Calculated properties

InAlBP3 in Cm was studied in DFT (PBEsol) (remark: doubtful), where its direction-averaged optical dielectric constant equals 10.87 and its directionally averaged long-wavelength refractive index equals 3.296.
Within SevenNet-0 (machine-learned potential), TiCrC2 in R3m is found to have a bulk elastic modulus of 259 GPa.
Within hybrid DFT (HSE06), Nb3As in Pm-3n (remark: without LO-TO splitting) is found to have a highest optical phonon frequency at Γ of 277 1/cm.
MgBiSbF12 in P1 (biaxially strained by +3% in the (001) plane, cell otherwise fixed) was studied in DFT (LDA), where its theoretical min. direct gap equals 2.854 eV.
VMn2Si in Fm-3m (at 7.5 GPa) was studied in PET-OMat-S (machine-learned potential) (remark: without LO-TO splitting), where its highest optical phonon frequency at Γ equals 375 1/cm.
Within DFT (r2SCAN), TiFeCoGa in F-43m is found to have a minimum optical phonon frequency ω_min at the Γ point (imaginary modes negative) of 246.5 1/cm.
lithium fluorosulfonate in C2/m (biaxially strained by +1.5% in the (001) plane, cell otherwise fixed) was studied in OFR2, where its theoretical E_gap equals 6.08 eV.
Within DFT (PBEsol), Ca4Si2Se7S in Pm (biaxially strained by +1.6% in the (100) plane, cell otherwise fixed) is found to have an elastic strain energy of 3.178 meV atom⁻¹ and a mean in-plane stress (negative in compression) of 1.234 GPa.
Within optB88-vdW, Zn3InO4 in I-42m is found to have a density of states within about 0.2 eV of the Fermi energy of 0.145 states/eV per atom.
Within DFT (PBEsol), Hg5Se2Te3 in R3m (+1.5% strain along the [1-100] axis, no transverse cell relaxation) is found to have an elastic strain energy of 1.424 meV atom⁻¹ and a uniaxial tensile stress (negative in compression) of 0.960 GPa.
germanium monotelluride in I4/m was studied in r2SCAN0, where its theoretical min. direct gap equals 1.348 eV.
Within DFT (PBEsol), scheelite-type YVO4 in I41/a (-3% biaxial strain in the (100) plane) is found to have a minimum optical phonon frequency ω_min at the Γ point (imaginary modes negative) of 146.5 1/cm, a direction-averaged optical dielectric constant of 5.215 and a directionally averaged long-wavelength refractive index of 2.284. Experimentally, unstrained YVO4 (tetragonal, I41/amd) has a refractive index of 2.1 (single crystal, average index).
Within optB86b-vdW+U, Rb2ZnO2 in Ibam (with the lattice vectors of K2ZnO2) is found to have a theoretical min. direct gap of 2.875 eV.
Within GW (G0W0 from HSE06), K2CdSnO4 in I-4 is found to have a theoretical min. direct gap of 3.894 eV.
Within DFT (PBEsol), FePtRhGe in F-43m is found to have an average volume per atom of 13.8 A^3/atom.
Within r2SCAN+rVV10, LiReCl6 in C2/m is found to have an E_form of -1.16 eV/atom.
Within hybrid DFT (HSE06), Be2Hg2ZnS5 in I-4m2 (-3.6% [110] uniaxial strain) is found to have a theoretical E_gap of 1.99 eV.
Ge2Si3C3 in P3m1 was studied in hybrid DFT (HSE06), where its average volume per atom equals 12.8 A^3/atom.
Within vdW-DF-cx, CdHg4SSe4 in I-4m2 (remark: doubtful: it includes the strain energy of another functional's geometry) is found to have an E_form of -0.32 eV/atom.
Within HISS, InAl3N4 in Pmm2 is found to have a theoretical E_gap of 4.18 eV.
lithium platinate in C2/m was studied in DFT (PBEsol), where its direction-averaged optical dielectric constant equals 5.466 and its directionally averaged long-wavelength refractive index equals 2.338.
Ba4Pt in Pm-3m was studied in hybrid DFT (HSE06) (remark: without LO-TO splitting), where its highest optical phonon frequency at Γ equals 88 1/cm.
In7Pb2 in P-31m was studied in DFT (r2SCAN), where its minimum optical phonon frequency ω_min at the Γ point (imaginary modes negative) equals 22.42 1/cm.
Within DSH, Rb2HOBr in P21/m (+1% strain along the [001] axis, no transverse cell relaxation) is found to have a theoretical min. direct gap of 7.538 eV.